Simulation summary

[HSE06] Rb2PdBr3Cl in Amm2, no. 38: calculated band-gap energy = 2.7 eV
[HSE06] CaCu3Cr2Sb2O12 in Pn-3, no. 201: calculated band-gap energy = 3.3 eV
[r2SCAN] ScTi5In6 in Immm, no. 71: calculated band-gap energy = 0.0 eV
[r2SCAN+rVV10] TlAgCu2Br4 in I222, no. 23: calculated band-gap energy = 2.2 eV
[HSE06] C14H13NOS in P2_1, no. 4: calculated band-gap energy = 4.0 eV
[HSE06] sodium tricyanomethanide (NaC4N3) in P-1, no. 2: calculated band-gap energy = 4.9 eV
[HSE06] C6H16GaNO in P2_1, no. 4: calculated band-gap energy = 6.1 eV
[r2SCAN] K2Zn2O3 in P2_1/c, no. 14: calculated band-gap energy = 2.0 eV
[HSE06] BaCo(SeO3)2 in C2/c: calculated band-gap energy = 4.1 eV
[HSE06] NaTlAl2Cl8 in R-3, no. 148: calculated band-gap energy = 6.6 eV
[r2SCAN] Yb2Tl in Pnma: calculated band-gap energy = 0.0 eV
[HSE06] K3Cu2HgF9 in P-3m1, no. 164: calculated band-gap energy = 3.0 eV
[GW (G0W0 from r2SCAN)] indium tantalate (InTaO4) in C2/m, no. 12: calculated band-gap energy = 5.6 eV
[HSE06] KBiSn2Br8 in P2/m, no. 10: calculated band-gap energy = 2.3 eV
[HSE06] Sr2AgBr5 in C2/c: calculated band-gap energy = 3.6 eV
[HSE06] RuAs4 in P21/c: calculated band-gap energy = 0.7 eV